Within PBEsol (partly with r2SCAN force constants) + T-matrix and Boltzmann transport, the point defect Hᵢ in β-gallium oxide (+1 charge state, 1 × 10²⁰ defects per cm³, excluding phonon scattering by free carriers) (remark: the same calculation in r2SCAN missed its lab check on dopants that give free carriers; the defect's scattering is probably a little low; the longest shear waves are probably too slow; rough, as an atom is too loosely held to be harmonic) is found to have an average phonon-defect scattering rate at 1 THz of 0.15 ns⁻¹.
Br on Ge's site in diamond-cubic Ge in Fd-3m (charge +1, no free-carrier scattering, 1e20 defects/cm³) was studied in HSE06 (partly with r2SCAN force constants) + T-matrix and Boltzmann transport (remark: the same calculation in r2SCAN missed its lab check on dopants that give free carriers; rough, as its electronic state depends on the k-points; rough, as an atom is too loosely held to be harmonic), where its average phonon-defect scattering rate at 0.5 THz equals 0.16 ns⁻¹, its average phonon-defect scattering rate at 1 THz equals 3.6 ns⁻¹, its average phonon-defect scattering rate at 1.5 THz equals 150 ns⁻¹, its average phonon-defect scattering rate at 2 THz equals 100 ns⁻¹, its average phonon-defect scattering rate at 3 THz equals 89 ns⁻¹ and its average phonon-defect scattering rate at 4 THz equals 74 ns⁻¹.
Within PBEsol (partly with r2SCAN force constants) + T-matrix and Boltzmann transport, the point defect Co(Ga) in ZB gallium arsenide (q = -1, S = 3/2, without phonon–carrier scattering, n_def = 1×10²⁰ cm⁻³) (remark: the same calculation in r2SCAN missed its lab check on dopants that give free carriers; the defect's scattering is probably a little low; leaves out scattering by the defect's spin or reorientation; the change in the bonds probably reaches beyond the atoms calculated) is found to have an average phonon-defect scattering rate at 0.5 THz of 0.0095 ns⁻¹, an average phonon-defect scattering rate at 1 THz of 0.20 ns⁻¹, an average phonon-defect scattering rate at 1.5 THz of 1.8 ns⁻¹, an average phonon-defect scattering rate at 2 THz of 11 ns⁻¹, an average phonon-defect scattering rate at 3 THz of 10 ns⁻¹ and an average phonon-defect scattering rate at 4 THz of 2.3 ns⁻¹.
Within r2SCAN + T-matrix and Boltzmann transport, interstitial B in C in Fd-3m (charge -1, no free-carrier scattering, 1e20 defects/cm³) (remark: this method missed its lab check on dopants that give free carriers) is found to have an average phonon-defect scattering rate at 4 THz of 0.33 ns⁻¹, an average phonon-defect scattering rate at 6 THz of 2.0 ns⁻¹, an average phonon-defect scattering rate at 8 THz of 9.0 ns⁻¹, an average phonon-defect scattering rate at 12 THz of 180 ns⁻¹, an average phonon-defect scattering rate at 16 THz of 130 ns⁻¹ and an average phonon-defect scattering rate at 24 THz of 110 ns⁻¹.
Within r2SCAN + T-matrix and Boltzmann transport, W on Al's site in wurtzite AlN in P63mc (charge +3, no free-carrier scattering, 1e20 defects/cm³) (remark: this method missed its lab check on dopants that give free carriers; the defect's scattering is probably a little low) is found to have an average phonon-defect scattering rate at 2 THz of 7.8 ns⁻¹, an average phonon-defect scattering rate at 3 THz of 140 ns⁻¹, an average phonon-defect scattering rate at 4 THz of 440 ns⁻¹, an average phonon-defect scattering rate at 6 THz of 140 ns⁻¹, an average phonon-defect scattering rate at 8 THz of 150 ns⁻¹ and an average phonon-defect scattering rate at 12 THz of 200 ns⁻¹.
N on Si's site in diamond cubic Si in Fd-3m (charge +1, no free-carrier scattering, 1e20 defects/cm³) was studied in PBEsol (partly with r2SCAN force constants) + T-matrix and Boltzmann transport (remark: the same calculation in r2SCAN missed its lab check on dopants that give free carriers), where its average phonon-defect scattering rate at 1 THz equals 0.021 ns⁻¹, its average phonon-defect scattering rate at 1.5 THz equals 0.13 ns⁻¹, its average phonon-defect scattering rate at 2 THz equals 0.50 ns⁻¹, its average phonon-defect scattering rate at 3 THz equals 10 ns⁻¹, its average phonon-defect scattering rate at 4 THz equals 64 ns⁻¹ and its average phonon-defect scattering rate at 6 THz equals 99 ns⁻¹.
Within PBEsol (partly with r2SCAN force constants) + T-matrix and Boltzmann transport, the point defect Fe(In) in c-indium oxide (S6-symmetric In site, charge +2, 3 unpaired electrons, no free-carrier scattering, 1e20 defects/cm³) (remark: the same calculation in r2SCAN missed its lab check on dopants that give free carriers; the defect's scattering is probably a little low; leaves out scattering by the defect's spin or reorientation; the change in the bonds probably reaches beyond the atoms calculated) is found to have an average phonon-defect scattering rate at 0.5 THz of 0.043 ns⁻¹, an average phonon-defect scattering rate at 1 THz of 0.63 ns⁻¹, an average phonon-defect scattering rate at 1.5 THz of 2.9 ns⁻¹, an average phonon-defect scattering rate at 2 THz of 9.5 ns⁻¹, an average phonon-defect scattering rate at 3 THz of 70 ns⁻¹ and an average phonon-defect scattering rate at 4 THz of 84 ns⁻¹.
Within PBEsol (partly with r2SCAN force constants) + T-matrix and Boltzmann transport, the point defect Cu(In) in zincblende indium phosphide in F-43m (-2 charge state, 1 × 10²⁰ defects per cm³, excluding phonon scattering by free carriers) (remark: the same calculation in r2SCAN missed its lab check on dopants that give free carriers; the defect's scattering is probably a little low; the change in the bonds probably reaches beyond the atoms calculated) is found to have an average phonon-defect scattering rate at 0.5 THz of 0.023 ns⁻¹, an average phonon-defect scattering rate at 1 THz of 0.60 ns⁻¹, an average phonon-defect scattering rate at 1.5 THz of 8.0 ns⁻¹, an average phonon-defect scattering rate at 2 THz of 50 ns⁻¹ and an average phonon-defect scattering rate at 3 THz of 5.5 ns⁻¹.
The point defect H(C) in 4H-silicon carbide (4H structure, H off-center at the quasicubic C site, 1×10²⁰ defects per cm³ in the +1 charge state, ignoring scattering by free carriers) was studied in HSE06 (partly with r2SCAN force constants) + T-matrix and Boltzmann transport (remark: the same calculation in r2SCAN missed its lab check on dopants that give free carriers; the defect's scattering is probably a little low; from a small supercell, whose images affect the defect strongly; rough, as an atom is too loosely held to be harmonic), where its average phonon-defect scattering rate at 2 THz equals 7.5 ns⁻¹, its average phonon-defect scattering rate at 3 THz equals 130 ns⁻¹, its average phonon-defect scattering rate at 4 THz equals 310 ns⁻¹, its average phonon-defect scattering rate at 6 THz equals 110 ns⁻¹, its average phonon-defect scattering rate at 8 THz equals 160 ns⁻¹ and its average phonon-defect scattering rate at 12 THz equals 120 ns⁻¹.
The point defect P(Zn) in ZnInGaO₄ (indium gallium zinc oxide) in R3m (ordered host, 1×10²⁰ defects per cm³ in charge state +3, excluding free-carrier scattering) was studied in HSE06 (partly with r2SCAN force constants) + T-matrix and Boltzmann transport (remark: the same calculation in r2SCAN missed its lab check on dopants that give free carriers; the defect's scattering is probably a little low; the real, disordered material conducts heat much less well), where its average phonon-defect scattering rate at 0.5 THz equals 0.17 ns⁻¹, its average phonon-defect scattering rate at 1 THz equals 3.0 ns⁻¹, its average phonon-defect scattering rate at 1.5 THz equals 19 ns⁻¹, its average phonon-defect scattering rate at 2 THz equals 83 ns⁻¹, its average phonon-defect scattering rate at 3 THz equals 110 ns⁻¹ and its average phonon-defect scattering rate at 4 THz equals 130 ns⁻¹.
Bi replacing Al in α-Al2O3 in R-3c, #167 (neutral, 1e20 defects/cm³) was studied in r2SCAN + T-matrix and Boltzmann transport (remark: this method missed its lab check), where its average phonon-defect scattering rate at 2 THz equals 10 ns⁻¹, its average phonon-defect scattering rate at 3 THz equals 490 ns⁻¹, its average phonon-defect scattering rate at 4 THz equals 230 ns⁻¹, its average phonon-defect scattering rate at 6 THz equals 120 ns⁻¹, its average phonon-defect scattering rate at 8 THz equals 150 ns⁻¹ and its average phonon-defect scattering rate at 12 THz equals 220 ns⁻¹.
Within r2SCAN + T-matrix and Boltzmann transport, the point defect Hᵢ in wurtzite zinc oxide (+1 charge state, 1 × 10²⁰ defects per cm³, excluding phonon scattering by free carriers) (remark: this method missed its lab check on dopants that give free carriers; the defect's scattering is probably a little low; the longest shear waves are probably too slow; rough, as an atom is too loosely held to be harmonic) is found to have an average phonon-defect scattering rate at 0.5 THz of 0.31 ns⁻¹ and an average phonon-defect scattering rate at 1 THz of 8.5 ns⁻¹.
The oxygen monovacancy (V_O) in monoclinic zirconia in P2₁/c (1×10²⁰ defects per cm³ on 3-coordinated O sites, each of charge +2, excluding phonon scattering by free carriers) was studied in r2SCAN + T-matrix and Boltzmann transport (remark: this method missed its lab check on dopants that give free carriers; the defect's scattering is probably a little low; the host's anharmonic force constants fit less well than usual; a lower structure may have been missed; this charge state may not be the stable one), where its average phonon-defect scattering rate at 1.5 THz equals 2.9 ns⁻¹, its average phonon-defect scattering rate at 2 THz equals 8.9 ns⁻¹, its average phonon-defect scattering rate at 3 THz equals 68 ns⁻¹, its average phonon-defect scattering rate at 4 THz equals 120 ns⁻¹, its average phonon-defect scattering rate at 6 THz equals 140 ns⁻¹ and its average phonon-defect scattering rate at 8 THz equals 160 ns⁻¹.
Within PBEsol (partly with r2SCAN force constants) + T-matrix and Boltzmann transport, the point defect Hᵢ in zincblende aluminum antimonide (-1 charge state, 1 × 10²⁰ defects per cm³, excluding phonon scattering by free carriers) (remark: the same calculation in r2SCAN missed its lab check on dopants that give free carriers; the defect's scattering is probably a little low) is found to have an average phonon-defect scattering rate at 0.5 THz of 0.049 ns⁻¹, an average phonon-defect scattering rate at 1 THz of 1.2 ns⁻¹, an average phonon-defect scattering rate at 1.5 THz of 46 ns⁻¹, an average phonon-defect scattering rate at 2 THz of 58 ns⁻¹ and an average phonon-defect scattering rate at 3 THz of 50 ns⁻¹.
The point defect Mo(Ga) in zincblende gallium phosphide (q = +1, S = 2/2, without phonon–carrier scattering, n_def = 1×10²⁰ cm⁻³) was studied in r2SCAN + T-matrix and Boltzmann transport (remark: this method missed its lab check on dopants that give free carriers; the defect's scattering is probably a little low; leaves out scattering by the defect's spin or reorientation), where its average phonon-defect scattering rate at 0.5 THz equals 0.0070 ns⁻¹, its average phonon-defect scattering rate at 1 THz equals 0.12 ns⁻¹, its average phonon-defect scattering rate at 1.5 THz equals 0.77 ns⁻¹, its average phonon-defect scattering rate at 2 THz equals 3.3 ns⁻¹ and its average phonon-defect scattering rate at 3 THz equals 33 ns⁻¹.
Within PBEsol (partly with r2SCAN force constants) + T-matrix and Boltzmann transport, the point defect Ta(Hf) in monoclinic hafnium oxide in P2₁/c (+1 charge state, 1 × 10²⁰ defects per cm³, excluding phonon scattering by free carriers) (remark: the same calculation in r2SCAN missed its lab check on dopants that give free carriers; the defect's scattering is probably a little low; the change in the bonds probably reaches beyond the atoms calculated; the host's anharmonic force constants fit less well than usual) is found to have an average phonon-defect scattering rate at 1.5 THz of 0.20 ns⁻¹, an average phonon-defect scattering rate at 2 THz of 0.72 ns⁻¹, an average phonon-defect scattering rate at 3 THz of 4.5 ns⁻¹, an average phonon-defect scattering rate at 4 THz of 9.6 ns⁻¹, an average phonon-defect scattering rate at 6 THz of 14 ns⁻¹ and an average phonon-defect scattering rate at 8 THz of 28 ns⁻¹.